DFT results

## BaMgO2 (P3121)
r2SCAN results
computed band gap: 3.8 eV

## Fm-3m TiN(100) on Pna21 CdP2(100)
r2SCAN+rVV10 with HSE06 band edges results
remark: this method failed a lab check: a barrier's change between two metals on one substrate
electron barrier: 0.660 eV
hole barrier: 1.46 eV

## vertical BiOCl/PtSeTe heterostructure of monolayers
r2SCAN+rVV10 results
binding energy: 12.4 meV/Å²
spacing: 3.59 Å
interface dipole: -0.000442 eV

## hexagonal MoS<sub>2</sub>(0001)/Mg<sub>2</sub>V<sub>2</sub>O<sub>7</sub>(001) interface
r2SCAN+rVV10 with HSE06 band edges results
valence offset (film less substrate): 2.46 eV
conduction offset (film less substrate): -0.313 eV

## LuPd(111)/MgPSe<sub>3</sub>(0001)
r2SCAN+rVV10 with HSE06 band edges results
remark: this method failed a lab check: a barrier's change between two metals on one substrate
electron barrier: 0.901 eV
hole barrier: 2.10 eV

## R-3m RbNdS2(10-11) on Fd-3m Si(110)
r2SCAN+rVV10 results
work of separation: 0.974 J/m²
shortest distance across: 2.22 Å
interface dipole: -2.55 eV

## Cu(111)/BaAgSb(0001)
r2SCAN+rVV10 with HSE06 band edges results
remark: this method failed a lab check: a barrier's change between two metals on one substrate
electron barrier: 0.823 eV
hole barrier: -0.468 eV

## Re<sub>3</sub>Lu in contact with Al<sub>2</sub>O<sub>3</sub>
r2SCAN results
remark: a learned potential made the glass
work function of the parted electrode: 3.04 eV
unrelaxed work of separation: 2.81 J/m²